Task: estimate the PBE0 result for a complex of Y incorporated on the Hf sublattice and S incorporated on the O sublattice in monoclinic hafnia (space group #14) (remark: S_O–Y_Hf(+7) may not be converged; the host may rearrange around S_O–Y_Hf(+5); S_O–Y_Hf(+5) may not be converged; a level of S_O–Y_Hf may be missing).
Answer: transition level (5+/7+) above Ev 0.80 eV

Task: estimate the HSE06 result for interstitial Sn in pyrite-type SnO2 (space group Pa-3).
Answer: double donor level (+/2+) above Ev 2.54 eV, double donor level (+/2+) below Ec 0.02 eV, donor level (0/+) above Ev 2.57 eV and donor ionization energy (0/+) 0.00 eV

Q: What does r2SCAN with HSE06 band edges give for Cl on O's site in Pr2(HPO3)3·H2O (space group P21/c) (site 4e at 0.34 0.12 0.8) (remark: 4f levels left out)?
A: The transition level (-/+) above Ev is 4.71 eV and the transition level (-/+) below Ec is 2.72 eV.

Task: estimate the r2SCAN with HSE06 band edges result for Er incorporated on the Ba sublattice in tetragonal ZnBaPF (space group #129) (remark: further charges may be stable; 4f levels left out).
Answer: donor level (0/+) above Ev 1.21 eV and donor ionization energy (0/+) 0.01 eV

Task: estimate the r2SCAN+rVV10 with HSE06 band edges result for In on Ag's site in Ag2In2Te3S (space group C2) (remark: further charges may be stable).
Answer: transition level (0/2+) above Ev 0.84 eV and transition level (0/2+) below Ec 0.22 eV

Task: estimate the r2SCAN+rVV10 with HSE06 band edges result for F incorporated on the S sublattice in monoclinic Rb₂GeS₃ (space group #12) (crystallographic site 4i, (x, y, z) = (0.39, 0, 0.59)).
Answer: transition level (-/+) above Ev 2.21 eV and transition level (-/+) below Ec 1.19 eV

Q: What does r2SCAN with HSE06 band edges give for F incorporated on the O sublattice in ordoñezite (zinc antimonate) (8j site at (0.3, 0.3, 0.33))?
A: The donor level (0/+) above Ev is 2.74 eV and the donor ionization energy (0/+) is 0.02 eV.

Task: estimate the DD-RSH-CAM result for a missing Se atom in trigonal ZnMgSe₂ (space group #156) (on the 1a site, fractional coordinates 0, 0, 0.62) (remark: further charges may be stable).
Answer: transition level (0/2+) above Ev 2.36 eV, transition level (0/2+) below Ec 1.24 eV, transition level (2-/0) above Ev 3.52 eV and transition level (2-/0) below Ec 0.08 eV

Q: What does HSE06 give for interstitial Ba in Ba4Sb6O19 (space group I23) (remark: further charges may be stable)?
A: The double donor level (+/2+) above Ev is 2.57 eV, the double donor level (+/2+) below Ec is 0.21 eV, the donor level (0/+) above Ev is 2.73 eV and the donor ionization energy (0/+) is 0.05 eV.

Q: What does r2SCAN with HSE06 band edges give for Co incorporated on the Si sublattice in 6H-silicon carbide (2b site (1/3, 2/3, 0.17))?
A: The donor level (0/+) above Ev is 1.34 eV, the donor ionization energy (0/+) is 1.57 eV, the acceptor ionization energy (-/0) is 1.81 eV, the acceptor level (-/0) below Ec is 1.11 eV, the double acceptor level (2-/-) above Ev is 2.28 eV and the double acceptor level (2-/-) below Ec is 0.63 eV.

Q: What does HSE06 give for a complex of S incorporated on the O sublattice and In incorporated on the Ga sublattice in monoclinic gallium(III) oxide?
A: The transition level (0/2+) above Ev is 1.58 eV and the transition level (0/2+) below Ec is 2.60 eV.

Q: What does r2SCAN with HSE06 band edges give for an interstitial H atom in hexagonal SnCuEr₃S₇ (space group #173) (remark: 4f levels left out)?
A: The transition level (-/+) above Ev is 1.84 eV and the transition level (-/+) below Ec is 0.65 eV.

Q: What does r2SCAN with HSE06 band edges give for interstitial F in cubic BaF2 (space group Fm-3m) (remark: further charges may be stable)?
A: The acceptor ionization energy (-/0) is 1.91 eV and the acceptor level (-/0) below Ec is 6.85 eV.

Task: estimate the HSE06 result for N incorporated on the Te sublattice in hexagonal MoWTe₂Se₂ (space group #187).
Answer: acceptor ionization energy (-/0) 0.78 eV and acceptor level (-/0) below Ec 0.28 eV

Task: estimate the r2SCAN with HSE06 band edges result for Fe incorporated on the Hf sublattice in cubic hafnium oxysulfide (space group #198).
Answer: acceptor ionization energy (-/0) 0.55 eV, acceptor level (-/0) below Ec 3.46 eV, double acceptor level (2-/-) above Ev 2.42 eV, double acceptor level (2-/-) below Ec 1.60 eV, triple acceptor level (3-/2-) above Ev 3.94 eV and triple acceptor level (3-/2-) below Ec 0.07 eV

Task: estimate the r2SCAN with HSE06 band edges result for Mg incorporated on the Cu sublattice in monoclinic GaBeCuSe₃ (space group #8).
Answer: transition level (-/+) above Ev 1.59 eV and transition level (-/+) below Ec 0.20 eV

Task: estimate the HSE06 result for a Zn-on-Te antisite defect in monoclinic Zn₂MoO₇Te (space group #4).
Answer: transition level (+/3+) above Ev 1.27 eV and transition level (+/3+) below Ec 3.53 eV

Q: What does HSE06 give for Ca vacancy in BaCaMgAsP (space group Cmc21) (remark: further charges may be stable)?
A: The double acceptor level (2-/-) above Ev is 0.09 eV and the double acceptor level (2-/-) below Ec is 1.22 eV.

Q: What does HSE06 give for Si on Ga's site in Ba2YGaTe5 (space group Cmc21)?
A: The donor level (0/+) above Ev is 0.74 eV and the donor ionization energy (0/+) is 0.34 eV.

Q: What does r2SCAN with HSE06 band edges give for Ge on As's site in Ti2Ir2BiAs (space group Pm) (site 1a at 0.99 0 0.51)?
A: The acceptor ionization energy (-/0) is 0.01 eV and the acceptor level (-/0) below Ec is 1.23 eV.

Q: What does r2SCAN with HSE06 band edges give for Mg incorporated on the In sublattice in rhombohedral WIn₆O₁₂ (space group #148)?
A: The double donor level (+/2+) above Ev is 1.17 eV, the double donor level (+/2+) below Ec is 2.53 eV, the transition level (-/+) above Ev is 1.28 eV and the transition level (-/+) below Ec is 2.41 eV.

Task: estimate the r2SCAN+rVV10 with HSE06 band edges result for an In-on-As antisite defect in zinc-blende indium(III) arsenide.
Answer: double donor level (+/2+) above Ev 0.06 eV, double donor level (+/2+) below Ec 0.37 eV, donor level (0/+) above Ev 0.34 eV and donor ionization energy (0/+) 0.09 eV

Task: estimate the HSE06 result for an interstitial C atom in hafnon (hafnium orthosilicate) (remark: further charges may be stable).
Answer: transition level (0/2+) above Ev 3.16 eV, transition level (0/2+) below Ec 4.07 eV, acceptor ionization energy (-/0) 4.25 eV, acceptor level (-/0) below Ec 2.98 eV, double acceptor level (2-/-) above Ev 4.68 eV and double acceptor level (2-/-) below Ec 2.56 eV

Q: What does r2SCAN with HSE06 band edges give for an interstitial H atom in tetragonal GaZn₂PN₄ (space group #82)?
A: The transition level (-/+) above Ev is 3.03 eV and the transition level (-/+) below Ec is 0.85 eV.